First-principles data

SOGGA run on cubic AgGa₇ [#225], neutral interstitial C atom (Cᵢ), Ga-rich limit, 32-atom supercell (remark: doubtful: it includes the strain energy of another functional's geometry) finished: defect formation energy = 2.48 eV
PBEsol run on La3AgSiSe7 [P63], Sb substituting for Se (site 1 of 3), 1 in 28 finished: cell spin magnetic moment = 1 Bohr magnetons, highest spin magnetic moment among all atomic sites = 0.204 Bohr magnetons
LAK run on cubic Sr₂ZrTiO₆ [#225] finished: cell volume per atom = 13.3 A^3/atom
r2SCAN+rVV10 run on tetragonal CaWO₄, substitutional Sn impurity at the Ca site (SnCa), 1 in every 8 substituted finished: substitutional energy = 5.66 eV
SevenNet-0 (machine-learned potential) run on Si2GeO6 [Cm] finished: cell volume per atom = 9.0 A^3/atom
r2SCAN+SOC run on tetragonal LaPdAgSn₂ [#129], neutral vacancy on the Sn sublattice (VSn) (4-fold site), 30-atom host supercell, chemical potentials taken from the elemental phases (remark: doubtful: it includes the strain energy of another functional's geometry) finished: defect formation energy = 1.80 eV
LDA run on trigonal Ti₂Mo₂S₇Te [#156], substitutional Bi impurity at the Ti site (BiTi) (3-fold site), 1 in every 8 substituted (remark: doubtful) finished: cell spin magnetic moment = 0.002 Bohr magnetons
RS-DDH run on monoclinic ScGaAl₂N₄ [#6] finished: calculated band gap E_g = 4.72 eV
HISS run on monoclinic MgY₂HfO₆ [#14] finished: calculated smallest direct gap = 7.672 eV, hole effective mass m_h* harmonically averaged over directions = 1.168 mₑ
HSE06 run on orthorhombic Sc₂Cu₂Hf₂AsS₇ [#26], long dopant–dopant distance (remark: doubtful: it includes the strain energy of another functional's geometry) finished: pair interaction energy E_int (negative values indicate attraction) = -0.134 eV
HSE06 run on BaPdO3 [P63mc], (11-20) surface, 5.7 Å film finished: calculated smallest direct gap = 3.428 eV
PET-OMAD-S (machine-learned potential) run on rhombohedral Ba₂Au₃ [#166] finished: G_H = 14.49 GPa, VRH Young's modulus = 38.12 GPa, elastic stiffness coefficient c11 = 69.31 GPa, elastic stiffness coefficient c12 = 43.28 GPa, elastic stiffness coefficient c13 = 23.77 GPa, elastic stiffness coefficient c33 = 31.14 GPa
HSE06 run on rhombohedral CaPdCuGa [#160], (112̄0)-oriented surface, d_slab = 12.8 Å finished: calculated band gap E_g = 0.00 eV
HSE06 run on tetragonal Ta₅VSn₂ [#115], substitutional Nb impurity at the vanadium site (Nb_V), 1 in every 4 substituted finished: substitutional energy = -0.37 eV
HSEsol+SOC run on monoclinic Hf₃Zr₂C₂N₃ [#12] finished: N(E) within ~0.4 eV of E_F = 0.188 states/eV per atom
r2SCAN run on LiPVO4F [P-1], Sn substituting for P, 1 in 4 finished: lattice parameter a = 5.174 Å, b = 5.511 Å, unit cell dimension c = 7.418 Å, mean dopant–neighbour distance over the 4 closest atoms = 1.969 Å, change in average atomic volume = 3.790 %
PBEsol run on Cd4FeOSe4 [I-4] finished: v_t (polycrystal) = 1.627 km/s, elastic Debye temperature θ_D = 190.0 K
r2SCAN run on monoclinic CaHf₂Ni₉ [#12], substitutional Pt impurity at the Ni site (PtNi) (site 2 of 3), 1 in every 27 substituted (remark: doubtful: two programs disagree under PBEsol) finished: cell spin magnetic moment = 3.863 Bohr magnetons
HSE06 run on rhombohedral Li₂SrAg₂P₂ [#166], (101̄1)-oriented surface, d_slab = 3.7 Å finished: electron affinity (EA) = 2.64 eV
r2SCAN+SOC run on orthorhombic Ba₂SrAg [#62], (100)-oriented surface, d_slab = 12.7 Å finished: E_vac − E_F = 2.39 eV
r2SCAN run on monoclinic CsCuAs [#12], (010)-oriented surface, d_slab = 4.1 Å finished: mean NN distance = 2.754 Å, height difference between the highest and lowest nuclei in the film = 2.920 Å, minimum interatomic distance = 2.327 Å
r2SCAN run on FePd3 [I4/mmm], neutral Pd vacancy (site 1 of 3), 32-atom cell finished: mean outward relaxation of the nearest neighbours around the defect = -0.052 Å, largest atomic shift in the host crystal = 0.116 Å
r2SCAN+rVV10 run on CsNaTiO3 [Cmcm], Br substituting for O (6-fold site), 1 in 24 (remark: doubtful: it relaxed to a cell whose proportions differ from the given one's by over 8%) finished: substitutional energy = 3.96 eV
PET-OMat-S (machine-learned potential) run on Fe2Co3Pt5 [P4/mmm] (remark: without LO-TO splitting) finished: highest Γ-point phonon frequency = 245 cm^-1
LDA run on Ca2Cu2Ga [Immm], (100) surface, 8.5 Å film finished: surface energy σ = 1.26 J/m²
PET-MAD-S 1.6 (machine-learned potential) run on tetragonal CaCu₂GeSe₄ [#121] finished: G_H = 13.36 GPa, VRH Young's modulus = 36.94 GPa, elastic stiffness coefficient c11 = 83.35 GPa, elastic stiffness coefficient c12 = 58.81 GPa, elastic stiffness coefficient c13 = 47.55 GPa, elastic stiffness coefficient c33 = 47.02 GPa
r2SCAN run on ZrMo2O8 [C2/c] finished: 50th-percentile optical transition energy = 6.924 eV
optB88-vdW run on orthorhombic TiCoPtCu [#47] finished: N(E) within ~0.4 eV of E_F = 0.431 states/eV per atom
HSE06 run on rhombohedral HgZn₂S₃ [#160], substitutional Cu impurity at the Zn site (CuZn) (site 1 of 2), 1 in every 8 substituted finished: calculated occupied-unoccupied gap = 0.000 eV
PBEsol run on cubic NaBa₂RuO₆ [#225], (110)-oriented surface, d_slab = 11.6 Å finished: surface energy σ = 0.64 J/m²
AM05 run on monoclinic Pd₅Au [#12], (100)-oriented surface, d_slab = 9.0 Å (remark: doubtful: it includes the strain energy of another functional's geometry) finished: surface energy σ = 1.64 J/m²
HSE06 run on orthorhombic LuCoH₃ [#63], (100)-oriented surface, d_slab = 3.5 Å finished: calculated band gap E_g = 0.90 eV